DFT results

Task: estimate the r2SCAN result for the titanium palladium tin germanide Ti2Pd2SnGe [Pm].
Answer: energy above hull 47 meV/atom, cohesive energy 4.76 eV/atom, density 7.51 g/cm³ and formation energy with spin-orbit coupling -0.638 eV/atom

Q: What does r2SCAN give for intermetallic Ti3NbMn2 [P4/mmm]?
A: The elastic constant (C11) is 219 GPa, the elastic constant (C12) is 80.6 GPa, the elastic constant (C13) is 83.0 GPa, the elastic constant (C33) is 191 GPa, the elastic constant (C44) is 43.1 GPa and the elastic constant (C66) is 33.9 GPa.